Al3Ni2Ru4SiTi2 (I4mm, tetragonal), -3% (001) biaxial strain, out-of-plane dimension fixed
functional: PET-OMat-S (machine-learned potential)
ΔE vs. the undeformed cell: 37.19 meV/atom
direction-averaged in-plane stress σip (positive for tension): -15.83 GPa

BiNiPZr2 (P6_3/mmc, hexagonal)
functional: MACE-MPA-0 (machine-learned potential)
bulk modulus K: 109 GPa

Mo3Se2Te6Ti (P3m1, trigonal), -1.5% (0001) biaxial strain, out-of-plane dimension fixed
functional: mBEEF
D(E) averaged from about 0.4 eV below to about 0.4 eV above EF: 0.298 states/eV per atom

PPdRu (F-43m, cubic)
functional: HSE
ΔEf: -0.63 eV per atom

Mo2Nb2TaW6 (Cm, monoclinic), -2% isotropic strain within the (100) plane
functional: SevenNet-0 (machine-learned potential)
ΔE vs. the undeformed cell: 8.999 meV/atom
direction-averaged in-plane stress σip (positive for tension): -4.217 GPa

Au3Hg2In3Se8 (P-4, tetragonal)
functional: LDA
cell volume per atom: 27.6 A^3/atom

Cs2MgSnTe4 (I-42m, tetragonal)
functional: r2SCAN-L
harmonic mean of the directional hole effective masses: 0.645 m₀

SrPdIn (P-62m)
functional: HSE
cell volume per atom: 25.2 A^3/atom

CoIrScSn (F-43m, cubic)
functional: GGA-PBEsol
cell volume per atom: 15.6 A^3/atom

O2Rb5RhSe (P4/mmm, tetragonal)
functional: SevenNet-l3i5+D3(BJ) (machine-learned potential)
remark: without LO-TO splitting
maximum zone-center phonon frequency (no LO-TO splitting): 624 cm⁻¹

AsCaMgPSr (Cmc2_1, orthorhombic), +1.2% isotropic strain within the (100) plane
functional: mBEEF
calculated VBM–CBM gap: 1.85 eV

Ca3MgGe6 (Pm)
functional: optB88-vdW
D(E) averaged from about 0.2 eV below to about 0.2 eV above EF: 0.177 states/eV per atom

AuIn5Ni3Sn3 (Cm, monoclinic)
functional: SevenNet-0 (machine-learned potential)
lowest Γ-point phonon frequency excluding acoustic modes (imaginary reported as negative): 47.38 cm⁻¹

BeCd7S6Se2 (P3m1, trigonal)
functional: GGA-PBEsol
conduction-band effective mass: 0.12 m₀

CaLaPt2Si4 (Amm2, orthorhombic)
functional: GGA-PBEsol
cell volume per atom: 18.8 A^3/atom

Cs2Na2NiPdSe4 (Pmm2, orthorhombic)
functional: CAM-B3LYP
calculated lowest direct band-gap energy E_dir: 4.152 eV

C7H6P2 (P2_1, monoclinic)
functional: MS0
conduction-band effective mass: 2.68 m₀

C2S (I4/mmm, tetragonal), under an applied pressure of 16 GPa
functional: PET-MAD-S 1.6 (machine-learned potential)
stiffness matrix element C44: 109.2 GPa
polycrystalline Poisson's ratio ν (Hill average): 0.264
longitudinal wave velocity of the polycrystalline aggregate: 9.983 km s⁻¹
isotropic aggregate VS: 5.656 km s⁻¹
θD from the mean sound velocity: 876.1 K

Se8Ta2WZr (P-6m2, hexagonal)
functional: rev-vdW-DF2
cell volume per atom: 22.5 A^3/atom

orthorhombic perovskite cadmium titanium oxide (Pnma, orthorhombic), +0.8% strain applied along the [001] axis
functional: M08-SO
lowest photon energy hν with α ≥ 10 μm⁻¹: 7.230 eV
reflectance R at λ = 589 nm: 11.89 %
589 nm refractive index: 2.053
k at 589 nm: 0.000
193 nm refractive index: 2.546
k at 193 nm: 0.000

silicon disulfide (Pa-3, cubic)
functional: HSE06+D3(BJ)
calculated VBM–CBM gap: 0.00 eV

InSb (R-3m)
functional: HSEsol
calculated VBM–CBM gap: 0.00 eV
experiment: InSb (ZnS type, F-43m): band gap = 0.17 eV (298 K)

MgO3V (Cmcm, orthorhombic), +1.6% isotropic strain within the (100) plane
functional: r²SCAN
magnetization M: 0.20 μB per atom

AlF6Ir (R-3, rhombohedral)
functional: PET-OMat-S (machine-learned potential)
remark: without LO-TO splitting
maximum zone-center phonon frequency (no LO-TO splitting): 641 cm⁻¹

Co5MoNiTa (P4/mmm, tetragonal)
functional: MGGAC
D(E) averaged from about 0.2 eV below to about 0.2 eV above EF: 0.410 states/eV per atom
spin polarisation in the vicinity of the Fermi level: -17.46 %
highest spin moment of any atom: 0.805 Bohr magnetons

SSe7TiZr3 (P3m1, trigonal)
functional: r2SCAN+D3(BJ)
cell volume per atom: 24.3 A^3/atom

AgBa2O4Y (P4/mmm, tetragonal), under an applied pressure of 10 GPa
functional: HSEsol
calculated VBM–CBM gap: 2.79 eV

CaSbAsO6 (P312)
functional: MACE-MPA-0 (machine-learned potential)
VRH shear modulus G: 56.80 GPa
Young's modulus (Voigt–Reuss–Hill average): 145.2 GPa
stiffness matrix element C11: 255.9 GPa
stiffness matrix element C12: 111.7 GPa
stiffness matrix element C13: 48.66 GPa
stiffness matrix element C33: 131.2 GPa

Bi2Ca5O2 (P4/mmm, tetragonal), +3.6% isotropic strain within the (001) plane
functional: evGW0@r2SCAN
calculated lowest direct band-gap energy E_dir: 2.398 eV
median optical excitation energy: 5.311 eV

Hf2N4Nb3 (P-3m1, trigonal)
functional: rVV10
remark: doubtful: it includes the strain energy of another functional's geometry
ΔEf: -1.30 eV per atom

Ge2Pd3RuSi2 (P4mm, tetragonal), +0.75% isotropic strain within the (001) plane
functional: r²SCAN
cell volume per atom: 14.7 A^3/atom

Co2NiAg3 (P3m1), -1% biaxial strain in the (0001) plane
functional: OFR2
D(E) averaged from about 0.2 eV below to about 0.2 eV above EF: 0.863 states/eV per atom
spin polarisation in the vicinity of the Fermi level: -64.93 %
highest spin moment of any atom: 1.848 Bohr magnetons